When gaseous SbH2(NCO) (name: dihydrido(isocyanato)antimony) is calculated with ωB97M-V//ωB97X-D3(BJ) (remark: not checked against measurements), the vertical ionization energy is 9.81 eV, the adiabatic ionization energy is 9.42 eV, the adiabatic electron affinity is 0.85 eV and the anion vertical detachment energy is 2.22 eV.

We ran r2SCAN-D4//ωB97X-D3(BJ) on gaseous SiH2(NMe2) (name: (dimethylamido)dihydridosilicon) (remark: not checked against measurements) and found that its vertical ionization energy is 7.06 eV, its adiabatic ionization energy is 6.42 eV, its vertical electron affinity is 0.24 eV, its adiabatic electron affinity is 0.96 eV and its anion vertical detachment energy is 1.75 eV.

When gaseous Pt(CO)3 (name: tricarbonylplatinum) is calculated with B2GP-PLYP-D3(BJ)//ωB97X-D3(BJ) (remark: not checked against measurements), the vertical ionization energy is 9.51 eV, the vertical electron affinity is 1.09 eV, the adiabatic electron affinity is 1.33 eV and the anion vertical detachment energy is 1.37 eV.

We ran PBE0-D3(BJ)//ωB97X-D3(BJ) on gaseous Pd(PMe3) (name: (trimethylphosphine)palladium) (remark: not checked against measurements) and found that its vertical ionization energy is 6.76 eV and its adiabatic ionization energy is 6.57 eV.

We ran B2GP-PLYP-D3(BJ)//ωB97X-D3(BJ) on gaseous BCl2(OEt) (name: dichloro(ethoxy)borane) (remark: not checked against measurements) and found that its vertical ionization energy is 11.34 eV and its adiabatic ionization energy is 10.73 eV.

When gaseous TeBr (name: tellurium monobromide) is calculated with B2GP-PLYP-D3(BJ)//ωB97X-D3(BJ) (remark: not checked against measurements), the vertical ionization energy is 8.64 eV, the adiabatic ionization energy is 8.63 eV, the vertical electron affinity is 2.14 eV, the adiabatic electron affinity is 2.28 eV and the anion vertical detachment energy is 2.31 eV.

We ran CCSD(T)//ωB97X-D3(BJ) on gaseous AlH2(PH3) (name: dihydrido(phosphine)aluminium) (remark: not checked against measurements) and found that its vertical ionization energy is 6.63 eV, its adiabatic ionization energy is 5.89 eV, its vertical electron affinity is 0.47 eV, its adiabatic electron affinity is 0.83 eV and its anion vertical detachment energy is 1.16 eV.

We ran B2GP-PLYP-D3(BJ)//ωB97X-D3(BJ) on gaseous Mg(vinyl)Cl (name: chloro(vinyl)magnesium) (remark: not checked against measurements) and found that its vertical ionization energy is 9.93 eV, its adiabatic ionization energy is 8.98 eV, its adiabatic electron affinity is 0.62 eV and its anion vertical detachment energy is 1.29 eV.

When gaseous SiMe2F(NHSiMe3) (name: fluorodimethyl(trimethylsilylamino)silane) is calculated with r2SCAN-D4//ωB97X-D3(BJ) (remark: not checked against measurements), the vertical ionization energy is 8.86 eV and the adiabatic ionization energy is 8.23 eV.

We ran r2SCAN-D4//ωB97X-D3(BJ) on gaseous YF (name: yttrium monofluoride) (remark: not checked against measurements) and found that its vertical ionization energy is 6.22 eV and its vertical electron affinity is 0.68 eV.

When gaseous InH2(OH) (name: dihydrido(hydroxo)indium) is calculated with r2SCAN-D4//ωB97X-D3(BJ) (remark: not checked against measurements), the vertical ionization energy is 10.34 eV, the adiabatic ionization energy is 9.69 eV, the adiabatic electron affinity is 0.69 eV and the anion vertical detachment energy is 1.44 eV.

We ran r2SCAN-D4//ωB97X-D3(BJ) on gaseous BCl(OiPr) (name: chloro(isopropoxo)boron) (remark: not checked against measurements) and found that its vertical ionization energy is 8.22 eV, its adiabatic ionization energy is 6.40 eV, its vertical electron affinity is 0.19 eV, its adiabatic electron affinity (the anion is in loosely held pieces) is 0.83 eV and its anion vertical detachment energy (the anion is in loosely held pieces) is 3.99 eV.

When gaseous SiClBr3 (name: tribromochlorosilane) is calculated with ωB97M-V//ωB97X-D3(BJ), the vertical ionization energy is 10.82 eV and the adiabatic ionization energy is 10.38 eV.

When gaseous Ru(allyl) (name: (allyl)ruthenium) is calculated with B2GP-PLYP-D3(BJ)//ωB97X-D3(BJ) (remark: not checked against measurements), the vertical ionization energy is 6.71 eV and the adiabatic ionization energy is 6.63 eV.

When gaseous MoEtCl (name: chloro(ethyl)molybdenum) is calculated with ωB97M-V//ωB97X-D3(BJ) (remark: not checked against measurements), the vertical ionization energy is 7.77 eV, the adiabatic ionization energy is 7.62 eV, the vertical electron affinity is 0.69 eV, the adiabatic electron affinity (the anion is rearranged) is 1.06 eV and the anion vertical detachment energy (the anion is rearranged) is 2.26 eV.

We ran ωB97M-V//ωB97X-D3(BJ) on gaseous VO (name: vanadium monoxide) (remark: not checked against measurements) and found that its vertical ionization energy is 7.25 eV, its vertical electron affinity is 1.12 eV, its adiabatic electron affinity is 1.14 eV and its anion vertical detachment energy is 1.16 eV.